First-principles data

formula & symmetry & system & method & result \\
\hline
α-PbO2 & - & Fe incorporated on the Pb sublattice (Fe_Pb), 6.25% Fe & DFT (r2SCAN) & lattice constant a 5.013 Å; lattice constant b 5.935 Å; lattice constant c 5.436 Å; mean distance from the doped site to its 6 nearest neighbours 1.888 Å; change in volume per atom -1.682 % \\
Zr3GeO8 & I-42m, no. 121 & Ag incorporated on the Zr sublattice (Ag_Zr) (8-fold site), 1 in 6 & DFT (r2SCAN) & lattice constant a 5.043 Å; lattice constant c 10.53 Å; mean distance from the doped site to its 8 nearest neighbours 2.297 Å; change in volume per atom 1.478 % \\